* HfAuGa (P-6m2): HSE06 (remark: doubtful: it relaxed to a cell whose proportions differ from the given one's by over 8%) E$_{f}$ -0.58 eV/atom
* cubic CPbSc$_{3}$ (Pm-3m): LDA DOS within ~0.2 eV of E$_{F}$ 0.485 states/eV per atom
* trigonal SSe$_{7}$W$_{4}$ (P3m1): rVV10 DOS within ~0.4 eV of E$_{F}$ 0.481 states/eV per atom
* Mg2La2Pd (I4/mmm), on the lattice of Mg2Sc2Pd: PET-OMAD-S (machine-learned potential) min. optical phonon freq. at Γ (imag. as negative) 73.06 1/cm